Calculated properties

Ca2Ga4Se3S5 (space group Pm) by GGA-PBEsol => average high-frequency dielectric constant 6.544, zero-frequency electronic refractive index (directional average) 2.558